DFT results

DFT (r2SCAN) gives pyrite-type NiS2 [Pa-3] (remark: doubtful: it includes the strain energy of another functional's geometry) a formation energy per atom of -0.33 eV per atom. When it is measured, the formation enthalpy is -0.491 eV/atom (298 K). DFT (PBEsol) gives orthorhombic TiNbSi4 (titanium niobium silicide) [Amm2] an electronic density of states near the Fermi level (within about 0.4 eV) of 0.398 states/eV per atom. HSE06+D3(BJ) gives a sheet of As2Se3 [R-3m] (3 layers) a computed minimum direct band gap of 0.748 eV. As measured, bulk As2Se3 (phase not stated) has a smallest direct gap of 2.0 eV (single crystal, 300 K, optical absorption). DFT (PBEsol) gives a melilite-type La2Si3N4O3(100) slab (7.8 Å slab) a mean nearest-neighbour (NN) spacing of 1.754 angstrom, a film thickness t from the outermost nuclear positions of 6.401 angstrom and a min. internuclear distance of 1.578 angstrom. r²SCAN+D3(BJ) gives monoclinic TaW2ZrSe5S3 [Pm] a density ρ of 7.434 g cm⁻³, a mean nearest-neighbour (NN) spacing of 2.494 angstrom, a lattice constant a of 5.874 angstrom, a lattice constant b of 3.366 angstrom, a length of lattice vector c of 12.78 angstrom and an interaxial angle β in the conventional cell of 91.25 deg. PBEsol+D3(BJ) predicts that a 2D form of Al4TeSeO2 (remark: doubtful: it includes the strain energy of another functional's geometry) has a formation energy per atom of -1.09 eV per atom. HSE06@PBE gives the (010) surface of Ga3PAs2 [Imm2] (18.0 Å film) a computed Eg of 1.58 eV. DFT-LDA predicts that tetragonal CdAlGaSe4 (cadmium aluminum gallium selenide) [I-4] has a volume per atom of 24.5 Å³ per atom. SevenNet-0 (machine-learned potential) gives neutral Ge on the Sn site (GeSn) (next to 3 Si and 1 Sn) in trigonal Sn3GeSi2 [P3m1] (24-atom simulation cell, with respect to the elemental phases) an E_form of -0.15 eV. PBE+D3(BJ) predicts that hexagonal CaHCl [P63/mmc] has a computed Eg of 3.72 eV. DFT (PBEsol) predicts that orthorhombic CsBC7 [Amm2] has a lattice constant a of 5.937 angstrom, a lattice constant b of 5.054 angstrom and a length of lattice vector c of 8.756 angstrom. DFT-LDA gives tetragonal ordered Ge0.5Si0.5O2 [I41md] a lattice constant a of 6.044 angstrom and a length of lattice vector c of 5.551 angstrom. DFT (PBEsol) gives IrO2 [Pa-3] a lattice constant a of 4.877 angstrom. HSE06@PBE gives monoclinic ordered InTe0.5Se0.5 [Cm] a computed minimum direct band gap of 0.831 eV. PET-MAD-S 1.6 (machine-learned potential) predicts that a 2D form of ordered GeTe0.5Se0.5 (remark: doubtful: it relaxed to a cell whose proportions differ from the given one's by over 8%) has a mixing energy relative to isostructural GeSe and GeTe sheets of 10.36 meV/atom. DFT (PBEsol) predicts that a tetragonal Ru-Ag compound Ru3Ag(110) slab [P4/mmm] (7.6 Å slab) has a mean nearest-neighbour (NN) spacing of 2.578 angstrom, a film thickness t from the outermost nuclear positions of 6.021 angstrom and a min. internuclear distance of 2.494 angstrom. DFT (PBEsol) gives Tl-site Sn (SnTl) (site 2 of 3) in orthorhombic Th-Tl compound Th3Tl5 [Cmcm] (1 of 20 replaced) an electronic density of states near the Fermi level (within about 0.4 eV) of 0.632 states/eV per atom. r²SCAN+D3(BJ) predicts that a sheet of BiSbTe3 [R3m] (3 layers) (remark: doubtful) has an ionization energy of 4.71 eV. PBE+D3(BJ) predicts that trigonal TaNbSSe3 [P3m1] has a lattice constant a of 3.394 angstrom and a length of lattice vector c of 12.10 angstrom. PBE+D3(BJ) gives a 2D form of monoclinic MoReSe4 (molybdenum rhenium selenide) [Cm] (2-layer-thick film) a mean nearest-neighbour (NN) spacing of 2.512 angstrom, a thickness between the outermost atoms of 9.984 angstrom and a mean interlayer distance of 6.409 angstrom. DFT (r2SCAN) predicts that a 2D form of hexagonal BN [P-6m2] (3-layer-thick film) has an EA of 1.00 eV. As measured, BN (cubic, F-43m) has an electron affinity of -0.3 eV. DFT (PBE) gives Al-site Ga (GaAl) in hexagonal Zr10Al3Sb3 (zirconium aluminum antimonide) [P-62m] (1 of 6 replaced) a substitution energy of -0.35 eV. DFT (PBE) predicts that the (11-20) surface of trigonal RbLi2H3 (rubidium lithium hydride) [P-3m1] (8.3 Å slab) (remark: doubtful: the cells may differ in a second way, such as a distortion that only some of them made, so their differences needn't come from the stated change) has a γ_surf of -0.25 J/m². DFT (PBEsol) gives Si6GeC5 [Cm] a formation energy per atom of 0.26 eV per atom.